Crystal & Theory & Shortest C–Si bond length between adsorbate and surface [Å] & Shortest N–Ni bond length between adsorbate and surface [Å] & Maximum C-N bond length within the adsorbate [Å] & Carbon–hydrogen bond length in the adsorbate [Å] \\
\hline
adsorbed CH$_{2}$NC on Ni–Si-terminated NiSi(010) (lattice constants ordered b < a < c) & rev-vdW-DF2 & 1.91 & 2.01 & 1.46 & 1.10 \\